DFT results

FeMgO2 (P4/mmm, tetragonal) by SevenNet-l3i5 (machine-learned potential) -> lowest optical phonon at the zone centre (negative if imaginary) -254.2 cm⁻¹